Within r2SCAN+rVV10, Ru (single atom) / free-standing pristine 1L InSe (at the transition state for crossing the sheet) (remark: the spin state depends on the k-mesh) is found to have a Hirshfeld moment of Ru of 2.63 μB and a net spin moment of 4 μB.